Simulation summary

Calculations on In$_{6}$PtSr (P4/mmm) with r2SCAN meta-GGA yield an electronic density of states near the Fermi level (within about 0.2 eV) of 0.300 states/eV per atom.
With HISS+SOC, we obtain for In$_{4}$Pt$_{3}$Pd (Im-3m) (-0.75% uniaxial strain parallel to [110]) an electronic density of states near the Fermi level (within about 0.2 eV) of 0.277 states/eV per atom, a strain energy E$_{s}$ of 0.013 meV atom⁻¹ and a stress along the uniaxial loading direction (positive for tension) of 0.068 GPa.
Calculations on Pd4NiCoSn2 (Pmmm) with HISS yield an electronic density of states near the Fermi level (within about 0.2 eV) of 0.264 states/eV per atom, a degree of spin polarisation around E$_{F}$ of 4.94 % and a maximum atom-resolved spin moment of 1.925 μB.
Calculations on PdMnS$_{2}$ (R-3m) with DFT-LDA yield an electronic density of states near the Fermi level (within about 0.2 eV) of 0.566 states/eV per atom, an average electron speed at the Fermi level of 3.039 10⁵ m/s, a degree of spin polarisation around E$_{F}$ of 42.94 %, a maximum atom-resolved spin moment of 1.840 μB, a MCA energy (positive for easy-axis anisotropy) of -0.088 meV atom⁻¹ and a uniaxial magnetocrystalline anisotropy constant K$_{u}$ (positive for easy axis) of -0.925 MJ/m³.
With PBEsol+SOC, we obtain for Ni$_{2}$LaMgP$_{2}$ (P-3m1) an electronic density of states near the Fermi level (within about 0.2 eV) of 0.477 states/eV per atom.
With SOGGA, we obtain for NaPdTl2F6 (I4/mmm) an electronic density of states near the Fermi level (within about 0.2 eV) of 0.493 states/eV per atom.
With AM05, we obtain for AlGaTe2 (P4/nmm) (-1.5% biaxial strain in the (001) plane) (remark: doubtful: the k-mesh, or the interpolation on it, may be too coarse) an electronic density of states near the Fermi level (within about 0.2 eV) of 0.435 states/eV per atom.
With rSCAN, we obtain for GaZnTi$_{2}$ (P4/mmm) (under biaxial strain of +1.2% in the (001) plane) an electronic density of states near the Fermi level (within about 0.2 eV) of 0.828 states/eV per atom, an average electron speed at the Fermi level of 2.543 10⁵ m/s, a strain energy E$_{s}$ of 1.296 meV atom⁻¹ and a ⟨σ$_{∥}$⟩ (tension positive) of 1.087 GPa.